Calculated properties

| Formula | Symmetry | System | Functional | Density of states within about 0.2 eV of the Fermi energy [states/eV per atom] |
|---|---|---|---|---|
| 6R-CaSi2 | R-3m | (11-20) surface, 3.9 Å film | r2SCAN | 0.461 |